DFT (r2SCAN) predicts that CuRuO4 (Pnc2) has a site magnetic moment (max.) of 1.03 μB, a saturation magnetisation μ_0M_s of 0.00 T and a magnitude of the spin polarisation of the Fermi-level density of states of 0.00 %.
PET-MAD, on structures that it relaxed and DFT didn't gives Gd₄Co₃Ga₁₆(001) (P4/mmm, #123) (remark: on the CoGa4 side of (001), nearest to Co) a dissociative adsorption barrier of gas-phase H₂ (MLIP, on MLIP-relaxed structures) of 0.24 eV and a MLIP transition-state energy for H₂ dissociation on MLIP-relaxed structures of 0.24 eV.